First-principles data

formula & system & method & remark & ¹⁷O QCC (C_Q) [MHz] \\
\hline
glassy InGaZnO4 & O atom (bonded to 1 In, 1 Ga and 2 Zn; 2.34 Å from the defect) at interstitial H (charge -1; as H on metal; nearest metals Zn at 1.6 Å, Zn at 1.8 Å, Ga at 2.6 Å, Zn at 2.7 Å and In at 3.2 Å) & HSE06 on r²SCAN geometries & such values missed their lab check; a learned potential made the glass; usually not the lowest form at this charge & -3.13 \\